Simulation summary

Q: What does r2SCAN+U shifted to the HSE06 gap give for Gd4Cr4O11 (P1, triclinic)?
A: The calculated E_onset − E_g is 0.02 eV, the direct absorption onset at α = 10 μm⁻¹ is 2.75 eV, the direct absorption coefficient at 589 nm is 0.00 per μm and the maximum theoretical PV efficiency for a 0.5-micrometer-thick absorber (direct absorption only) is 10.0 %.

Q: What does DFT (r2SCAN) give for Ba4InTaO8 (Cmmm, orthorhombic)?
A: The first-order pressure coefficient of the electronic gap is -19.6 meV/GPa, the calculated ∂E_g/∂(ln V) is 2.17 eV, the calculated logarithmic volume derivative of the minimum direct bandgap is 0.37 eV and the bulk modulus (K) is 111 GPa.

Task: estimate the DFT (r2SCAN) result for Y3PdSn3Ge2 (P-62m, hexagonal).
Answer: Y 4d orbital occupancy per atom 2.1, DOS-weighted average of E − E_F over occupied Y 4d states -2.65 eV, Pd 4d orbital occupancy per atom 9.3, DOS-weighted average of E − E_F over occupied Pd 4d states -3.82 eV, Sn 5s orbital occupancy per atom 1.4 and DOS-weighted average of E − E_F over occupied Sn 5s states -7.58 eV

Task: estimate the DFT (r2SCAN) result for Pd2Pt3Sn2 (C2/m, monoclinic).
Answer: intraband plasma frequency 5.38 eV, r.m.s. Fermi speed 6.81 ×10⁵ m/s, electrical resistivity times electron MFP 12.5 ×10⁻¹⁶ Ω m², smallest intraband plasma frequency 4.59 eV, highest plasma frequency ω_p in any direction 6.13 eV and ρ × λ (best axis) 9.88 ×10⁻¹⁶ Ω m²

Task: estimate the DFT (r2SCAN) result for Au2Al (Pnma, orthorhombic).
Answer: formation energy per atom -0.32 eV atom⁻¹
Experiment gives Au2Al (γ) a formation enthalpy of -104.7 kJ/mol.

Task: estimate the r2SCAN+U result for NiCmO3 (Pnma).
Answer: ⟨q_Bader⟩(Ni) 1.42 e, mean net atomic charge of curium from Bader analysis 2.17 e and ⟨q_Bader⟩(O) -1.20 e

Task: estimate the DFT (r2SCAN) result for Mg3MnO4 (Cmmm).
Answer: average spin moment per Mn atom including induced moments 4.96 μB

Task: estimate the r2SCAN shifted to the HSE06 gap result for Cs3TiOF5 (I4mm, tetragonal).
Answer: direct absorption onset at α = 1 μm⁻¹ 6.24 eV, calculated E_onset − E_g 0.08 eV, direct absorption onset at α = 10 μm⁻¹ 6.97 eV, direct absorption coefficient at 589 nm 0.00 per μm and maximum theoretical PV efficiency for a 0.5-micrometer-thick absorber (direct absorption only) 0.0 %

Task: estimate the r2SCAN+rVV10 result for Na3Tl5I8 (R-3m, rhombohedral).
Answer: Tl 6s orbital occupancy per atom 2.0, centre of gravity of the occupied Tl 6s states with respect to the top of the valence band -4.62 eV, Tl 6p orbital occupancy per atom 1.0, I 5p orbital occupancy per atom 5.4 and centre of gravity of the occupied I 5p states with respect to the top of the valence band -2.18 eV

Q: What does DFT (r2SCAN) give for TiRh5As (P4/mmm, tetragonal)?
A: The formation energy per atom is -0.57 eV atom⁻¹.

Task: estimate the hybrid DFT (HSE06) result for Ca3Sm2PuN6 (C2/m) (remark: 4f levels left out).
Answer: calculated smallest direct band-gap energy E_g,dir 1.63 eV

Task: estimate the DFT (r2SCAN) result for Al2SiO (I-42d, tetragonal).
Answer: interband part of Im ε(ω) at a photon energy of 3 eV 14 and interband part of Im ε(ω) at a photon energy of 5 eV 9.1

Q: What does r2SCAN+rVV10 give for C10H24Cl3CuN (P-1, triclinic)?
A: The shortest N–H distance is 1.03 angstrom, the shortest H–C distance is 1.09 angstrom and the shortest Cu–Cl distance is 2.20 angstrom.

Task: estimate the DFT (r2SCAN) result for Y5IrIn4 (P4/mmm, tetragonal).
Answer: 11 component of the elastic stiffness tensor in Voigt notation 88.8 GPa, 12 component of the elastic stiffness tensor in Voigt notation 60.3 GPa, 13 component of the elastic stiffness tensor in Voigt notation 60.4 GPa, 33 component of the elastic stiffness tensor in Voigt notation 86.5 GPa, 44 component of the elastic stiffness tensor in Voigt notation 49.1 GPa and 66 component of the elastic stiffness tensor in Voigt notation 42.6 GPa

Q: What does DFT (r2SCAN) give for SrPtSi2 (R-3m, rhombohedral)?
A: The product of resistivity and electron mean free path along the least favourable axis is 35.3 ×10⁻¹⁶ Ω m².

Task: estimate the DFT (r2SCAN) result for KTaTeO6 (P-31c, trigonal).
Answer: magnitude of C_Q(O) 5.76 MHz and highest O NQR frequency 1.72 MHz

Task: estimate the r2SCAN+rVV10 result for RbLa2AgTe4 (Cmcm, orthorhombic).
Answer: shortest Ag–Te distance 2.80 angstrom, shortest La–Te distance 3.19 angstrom and shortest Rb–Te distance 3.55 angstrom

Q: What does DFT (r2SCAN) give for V3Ru2Pt3 (Immm, orthorhombic)?
A: The Fermi-level DOS projected onto V 3d orbitals (per eV per V atom) is 1.09, the Fermi-level DOS projected onto Ru 4d orbitals (per eV per Ru atom) is 0.82 and the Fermi-level DOS projected onto Pt 5d orbitals (per eV per Pt atom) is 0.28.

Task: estimate the DFT (r2SCAN) result for YMg2Sn3 (Cmmm, orthorhombic).
Answer: Fermi-level DOS projected onto Y 4d orbitals (per eV per Y atom) 0.58, Fermi-level DOS projected onto Sn 5s orbitals (per eV per Sn atom) 0.076 and Fermi-level DOS projected onto Sn 5p orbitals (per eV per Sn atom) 0.39

Task: estimate the DFT (r2SCAN) result for La2AcO4Br (P4/mmm, tetragonal).
Answer: energy spacing of the two uppermost valence bands 0.09 eV

Q: What does DFT (r2SCAN) give for Hf2ZrPd4As4 (Pm, monoclinic)?
A: The product of resistivity and electron mean free path along the least favourable axis is 282 ×10⁻¹⁶ Ω m².

Q: What does DFT (r2SCAN) give for Cu5GeP (P4/mmm, tetragonal)?
A: The Cu 3d orbital occupancy per atom is 9.7, the DOS-weighted average of E − E_F over occupied Cu 3d states is -3.48 eV, the Ge 4s orbital occupancy per atom is 1.6, the DOS-weighted average of E − E_F over occupied Ge 4s states is -9.28 eV, the Ge 4p orbital occupancy per atom is 3.6 and the DOS-weighted average of E − E_F over occupied Ge 4p states is -4.04 eV.

Q: What does DFT (r2SCAN) give for BaGa4AmO8 (Imm2, orthorhombic)?
A: The formation energy per atom is -2.40 eV atom⁻¹.

Task: estimate the r2SCAN + spin-orbit coupling result for Mn2Fe(CN)6 (P-31m).
Answer: magnetic anisotropy constant K 0.10 MJ/m³ and magnetic anisotropy energy (MAE) 0.064 meV per magnetic atom